Computed values

Calculations on grain-boundary Hf in fcc Ir, S11 (113)[1-10] symmetric tilt boundary (Γ = 1/0.86 atoms/nm²) with r2SCAN meta-GGA (remark: this method missed its lab check) yield a solute segregation energy to the lowest-energy site from a substitutional site in bulk Ir (negative if bound) of -0.31 eV.